Calculated properties

Tl6WO12 (space group #148), lattice fixed to that of Bi6WO12; HSE; calculated smallest direct gap 1.403 eV